Computed values

According to r2SCAN+rVV10, a random alloy of Zn₀.₃₇₈Pb₀.₆₂₂Se (space group #225) (remark: The cell didn't keep the structure that is given, since its atoms moved up to 1.2 Å from their sites, so its values are those of a distorted form) has an E_form of -0.60 eV/atom. At the r2SCAN+rVV10 level, C₅H₂N₂O₆U (space group #15) shows an E_form of -1.20 eV/atom. According to r2SCAN+rVV10, O₉Se₃Tl₂ (space group #14) has an E_form of -0.86 eV/atom. At the r2SCAN meta-GGA level, Ru₂Si₂Y (space group #139) shows an E_form of -0.97 eV/atom. At the r2SCAN+U level, a random alloy of CaVCrO₄ (space group #14) shows an E_form of -2.76 eV/atom. According to r2SCAN+rVV10, BeHN (space group #129) has an E_form of -0.91 eV/atom. At the r2SCAN+U level, a random alloy of LuCo₀.₇₅Ni₀.₂₅O₃ (space group #62) shows an E_form of -2.54 eV/atom. According to r2SCAN meta-GGA, Al₄BaS₇ (space group #31) has an E_form of -1.53 eV/atom. According to r2SCAN+rVV10, ISSr (space group #12) has an E_form of -1.77 eV/atom. According to r2SCAN meta-GGA, a random alloy of Gd₂Ti₁.₂₅Sn₀.₇₅O₇ (space group #227) has an E_form of -3.29 eV/atom. According to r2SCAN meta-GGA, a random alloy of CoZr₀.₂₆₇Al₀.₇₃₃ (space group #221) has an E_form of -0.42 eV/atom. At the r2SCAN meta-GGA level, a random alloy of Zn0.629Pb0.371Se (space group F-43m) (remark: The cell didn't keep the structure that is given, since its atoms moved up to 1.5 Å from their sites and it was strained by 8%, so its values are those of a distorted form) shows an E_form of -0.66 eV/atom. At the r2SCAN+rVV10 level, a random alloy of Pb₀.₁₂₁Cd₀.₈₇₉Te (space group #216) (remark: The cell didn't keep the structure that is given, since its atoms moved up to 1.0 Å from their sites and it was strained by 4%, so its values are those of a distorted form) shows an E_form of -0.46 eV/atom. According to r2SCAN+rVV10, SbS2 (space group C2/m) has an E_form of -0.24 eV/atom. According to r2SCAN+U, La₂Mo₂O₇ (space group #58) has an E_form of -2.85 eV/atom. According to r2SCAN meta-GGA, SrAg2V4O12 (space group P4/nbm) has an E_form of -2.33 eV/atom.